First-principles data

r²SCAN run on monoclinic HfO2 (P21/c), S on O's site next to Sr on Hf's site, charge 0, on the O site with 3 Hf at 2.04 to 2.14 Å finished: net Bader charge of one oxygen atom located 3.8 Å from the centre of the defect = -1.33 e, net Bader charge of one oxygen atom located 4.3 Å from the centre of the defect = -1.35 e, net Bader charge of one oxygen atom located 4.8 Å from the centre of the defect = -1.33 e
r2SCAN on r2SCAN+rVV10 geometries run on clean (001) face of ZrO₂ in the monoclinic phase, O atom (in ClMoO2; bonded to Mo, and to Zr of the surface; O-Mo 1.77 Å, O-surface Zr 2.20 Å) of reacted MoO2Cl2 (split into ClMoO2 (on O and Zr) and Cl (on Zr)), coverage 0.93 per nm² (remark: the surface is metastable, as it has a lower form; other products may be lower) finished: Bader atomic charge q(O) in the electronic ground state = -0.95 e, q_Bader(O) with the core hole (hole charge included) = -0.65 e, screening electrons gained by the adsorbate with the core hole (Bader count, which overstates charge transfer) = 0.40